Calculated properties

A defect pair of Si incorporated on the Ge sublattice and a Ge vacancy in argutite (GeO2) (charge -2, spin 1, about C1 symmetry, nucleus: O with 2 Ge at 1.90 to 1.91 Å, with the most spin) was studied in PBEsol on HSE06 geometries (remark: the sign means little, as η is near 1), where its quadrupolar coupling constant χ of oxygen-17 equals -6.80 MHz. Within r2SCAN ΔSCF on r2SCAN+rVV10 geometries, an F atom (bonded to Br; accepting 2 H bonds from O; one of 3 alike) of intact adsorbed BrF3 on hydroxyl-covered (0001) face of alpha-Al2O3 bearing 15.3 bridged OH groups per square nanometre (at a coverage of 0.73/nm²) (remark: not checked against measurements; less sure, as electrons probably drifted into a level that the hole pulls down) is found to have a ΔBE F 1s vs. gaseous BrF3 reference averaged over 3 F atoms bonded to Br of -3.40 eV and a final-state component of the F 1s core-level shift (CLS) vs. F bonded to Br in gas-phase BrF3, mean of 3 such atoms of -1.53 eV. An O atom (bonded to 1 Ga and 3 Zn; to 1 Ga and 2 Zn without the defect; 2.97 Å from the defect) at interstitial H (charge -1; as a hydroxyl; nearest metals Zn at 2.4 Å, Zn at 2.4 Å, Zn at 2.6 Å, Zn at 2.7 Å and Zn at 3.2 Å) in amorphous gallium-zinc oxide (1:1 Ga:Zn) was studied in LAK on r2SCAN geometries (remark: such values missed their lab check; a learned potential made the glass; metals trap two of the electrons; includes a lasting rearrangement of the glass), where its electric quadrupole coupling constant C_Q of the O-17 nucleus equals -1.94 MHz. Within HSE, a defect pair of Cd incorporated on the Ga sublattice and In incorporated on the Ga sublattice in GaN (charge 0, spin 1/2, about Cs symmetry, nucleus: N with 3 Ga at 1.94 to 1.95 Å and 1 Cd at 2.25 Å, with the most spin) is found to have a ¹⁴N Fermi contact hyperfine constant of 20.3 MHz, a ¹⁴N anisotropic hyperfine constant b (A∥ = a + 2b) of 26.1 MHz, a CQ(¹⁴N) of 3.48 MHz, a ηQ of 0.00, a N↑ − N↓ in the atom's Voronoi cell of 0.534 electrons and a s contribution to the site's PAW-sphere spin magnetisation of 0.014 electrons. The etch step COF2(g) → COF (on 1 As) + F (on 1 In) (COF2 breaking its C-F bond) on adsorbate-free In0.5Ga0.5As(110) (cell area 1.46 nm²) was studied in HSE06-D3(BJ)//r2SCAN+rVV10 (remark: not checked against measurements; the adsorbed state is a chemically bound adduct; the alloy is an ordered stand-in; the path starts from an adduct), where its adsorption energy of the pre-reaction complex (negative if exothermic) equals -0.36 eV. Within r²SCAN, a Si dangling bond backed by two Si and one Ge near the SiO2/Si0.75Ge0.25(110) interface, with the Si0.75Ge0.25 strained to Si (0.8 Å into the Si0.75Ge0.25 from interface 2, total charge +1, reaction: Si-H + H on an anion → bare Si + H2) (remark: one path at one site in one model; the H2 is bound to the site; the reactants have a lower arrangement; the same calculation in HSE06 missed its lab check) is found to have an initial state (IS) energy with the zero set at the noninteracting neutral dangling bond, gas-phase H2 and Si0.75Ge0.25 valence-band-edge hole of 0.13 eV. S on O's site next to Y on Hf's site in monoclinic HfO2 [P21/c] (charge 0, spin 1/2, on the O site with 3 Hf at a mean 2.08 Å, about C1 symmetry, nucleus: Hf with 6 O at 2.07 to 2.19 Å and 1 S at 2.46 Å, 2.46 Å from the atom with the most spin) was studied in DD-PBE0 on HSE06 geometries (remark: this charge is never the stable one), where its N↑ − N↓ in the atom's Voronoi cell equals -0.001 electrons. Within r²SCAN, the 14 O atoms (those within 4 Å of the defect) at an O vacancy holding one H (charge -1; as H on metal; the missing O was bonded to 2 In, 1 Ga and 1 Zn; nearest metals Ga at 2.1 Å, In at 2.1 Å, Zn at 2.5 Å, In at 2.5 Å and In at 3.6 Å) in a-InGaZnO (In:Ga:Zn = 3:2:1) (remark: not checked against measurements; a learned potential made the glass; metals trap two of the electrons, and in HSE06 such forms are almost never as stable as charge +1; includes a lasting rearrangement of the glass; without the cell's charged background, about 0.2 eV higher per unit of positive charge) is found to have an average initial-state O 1s core-level binding energy shift relative to the same atoms in the defect-free structure of -0.17 eV. Mo incorporated on the Ga sublattice in beta-Ga2O3 (Q = +1, S = 1, Ga site, CN 6, avg. d(Ga–O) = 2.00 Å, ~C1) was studied in r2SCAN on HSE06 geometries, where its sum of Ga atomic spin populations equals 0.07 electrons, its sum of Mo atomic spin populations equals 1.60 electrons and its sum of O atomic spin populations equals 0.34 electrons. Within PBEsol on rescaled r2SCAN geometries, one O atom captured by the Ta monovacancy in Ta2C [P-3m1] (O in V_Ta (5 Ta, 1 C nearby), displaced host C, solution energy with vacancy formation, O from H2O, H2 released, μ_Ta = elemental Ta) (remark: not checked against measurements) is found to have a solution energy E_sol excluding zero-point energy of 4.33 eV and a heat of solution with the ZPE correction calculated in r2SCAN of 4.12 eV. Within HSE06 on r2SCAN geometries, F-43m AlSb with [Te_Sb] = 1.1×10²¹ cm⁻³ (6.25% of Sb sites) (periodically repeated neutral impurity, at the pure host's r2SCAN+rVV10 lattice constants, SOC not included) (remark: not checked against measurements) is found to have a change in energy on doping of the lowest level arising from the conduction band edge splitting of -0.113 eV, a spectral weight carried by the lowest level arising from the conduction-band-edge splitting of 91 %, a doping-induced shift of the second-lowest level of the split conduction band edge of 0.144 eV and a spectral weight of the second-lowest sublevel of the split CBM of 8 %. A defect pair of B incorporated on the Si sublattice and F incorporated on the C sublattice in 4H-SiC (4H polytype, charge +1, spin 1/2, on the hexagonal site of Si and the quasi-cubic site of C, about C1 symmetry, nucleus: Si with 4 C at 1.89 to 1.92 Å, 3.11 Å from the atom with the most spin) was studied in HSE (remark: this charge is never the stable one; the isotropic part lacks core polarization), where its ²⁹Si principal hyperfine coupling constant (smallest in magnitude) equals -102 MHz, its intermediate-magnitude principal value of the ²⁹Si hyperfine tensor equals -103 MHz and its ²⁹Si A-tensor eigenvalue of greatest magnitude equals -105 MHz. one HCl molecule on free-standing monolayer h-BN with a triangular 16-atom hole (ten B and six N) whose 12 rim atoms are replaced by O (relaxed defect with distinct sides, one designated upper) was studied in rev-vdW-DF2 on r2SCAN+rVV10 geometries (remark: r2SCAN+rVV10 missed its lab check on the few such cases measured; partly strain, at r2SCAN+rVV10's lattice constant; only a gas that has settled in a well meets a barrier), where its permeation transition-state energy relative to the gas phase equals -0.203 eV. An ordered monolayer of the amine C6H7N (R-NH2 → RNH2*, R = phenyl) on bare (001) surface of the monoclinic polymorph of ZrO2 was studied in r2SCAN+rVV10 on rev-vdW-DF2 geometries (remark: not checked against measurements; the surface may rebuild to a lower form; a small difference, which magnifies errors; at one density or more, includes a rearrangement of the surface), where its incremental reaction energy per added molecule (2.48 → 3.73 nm⁻², negative if exothermic) equals -1.5 eV. an O vacancy with added 2 F near the interface of amorphous La2O3 on amorphous SiO2 (0.5 Å into the amorphous La2O3 from interface 1) was studied in r²SCAN (remark: one site in one model; one charge is only metastable; the glass itself may hold the carrier; the same calculation in HSE06 missed its lab check), where its E(0/-1) − EV, with EV of amorphous La2O3 equals 3.97 eV. N migration by the interstitial mechanism in HfB2 [P6/mmm] (in the fastest direction, within the (001) plane, under 1 bar each of NH3 and H2, as if the solution stayed dilute and no compound formed) was studied in r2SCAN+rVV10 + harmonic transition-state theory on rescaled r2SCAN geometries and vibrations (remark: not checked against measurements; a lower path may have been missed), where its log10 permeability in atoms/(m·s) at 100 °C equals -51.1, its log10 permeability in atoms/(m·s) at 400 °C equals -17.9 and its log10 permeability in atoms/(m·s) at 800 °C equals -2.4. V_W near the a-Al2O3/1L-WSe2 interface (3.2 Å into the 2D WSe2 monolayer from interface 2, 6 Se nearest neighbours) was studied in HSE06+D3(BJ) (remark: one site in one model; one charge is only metastable; this method missed its lab check), where its vertical trap level above EV of monolayer WSe2 for charge +1 to 0 equals 0.21 eV, its lattice relaxation energy following the vertical +1 → 0 transition equals 0.33 eV, its vertical trap level above EV of monolayer WSe2 for charge 0 to +1 equals -0.37 eV, its lattice relaxation energy following the vertical 0 → +1 transition equals 0.25 eV and its configuration coordinate displacement ΔQ for the +1/0 transition equals 7.4 amu^½ Å. Cleavage fracture on (210) planes in Ir [Fm-3m] (stepped cut, 4.71 Å × 7.19 Å cell with a cell angle of 77°) was studied in RPBE on rescaled r2SCAN geometries (remark: not checked against measurements), where its relaxed cleavage energy (sum over both faces, most stable structure found in r2SCAN) equals 5.46 J/m^2. Within LDA, Cr-doped polar orthorhombic Hf0.5Zr0.5O2 (Pca2₁) with Cr on 18.8% of cation sites and charge-compensating vacancies on 4.69% of O sites (zero external stress, single Hf13Zr13Cr6O61 SQS cell, concerted ferroelectric switching via tetragonal geometry) (remark: not checked against measurements; an electronic state is unsure; the tetragonal structure is no minimum here, so the path may pass by others) is found to have an energy of the switched state referenced to the as-built state, dopants staying on the same sites of 62.5 meV per formula unit and a Ps = ΔP/2 along the c axis of 41.5 μC/cm². Within HSE, isolated S adatom on an unsupported 1T-ZrS2 monolayer (remark: a charge is only barely stable; such values missed their lab check) is found to have a (0/2−) level relative to the valence band maximum of 1.95 eV, a (0/2−) level's depth below the conduction band minimum of 0.11 eV and a (0/-2) transition level referenced to vacuum of -5.16 eV. Within LDA, Nd-doped m-HfO2 (P21/c), 6.25 cat% Nd, with 1.56% compensating O vacancies (εxx = εyy = 0% referred to the polar phase's (001) plane, this phase's own lowest-energy orientation, one SQS realization, Hf30Nd2O63) (remark: not checked against measurements) is found to have a shortest pseudocubic lattice parameter of 5.000 Å, an intermediate edge length of the pseudocubic cell of 5.206 Å and a longest cell edge in the pseudocubic setting of 5.224 Å. Within HSE06 on r2SCAN geometries, a Ga atom (bonded to 4 O at 1.85 to 1.87 Å) in amorphous Ga-Zn oxide (Ga:Zn = 5:1) (defect-free, quenched sample 8) (remark: such values missed their lab check; a learned potential made the glass) is found to have a ⁷¹Ga C_Q of 11.8 MHz. One He atom in non-crystalline LaAlO3 (at one cell's bottleneck, in a ring of 1 Al, 3 La and 4 O atoms, centred 1.21 Å from the nearest atom of the undisturbed glass, closest contact He to O 2.15 Å, at the transition state) was studied in r2SCAN+rVV10 (remark: a learned potential made the glass; bonds of the glass change; the top is approximate, as no saddle converged), where its highest harmonic frequency from the guest-only partial Hessian equals 660 1/cm and its 2nd highest harmonic eigenfrequency of the guest with the glass immobilised equals 350 1/cm. The reaction O-H* + MoO2Cl2 → O-MoO2Cl* + HCl (first ligand exchange) on hydroxylated anatase TiO2(001) with 4.7 terminal OH/nm² (1.28 nm² supercell) was studied in HSE06-D3(BJ)//r2SCAN+rVV10 (remark: not checked against measurements), where its ΔE_rxn from the separated reactants to the separated products, at the most favourable site found equals -0.65 eV.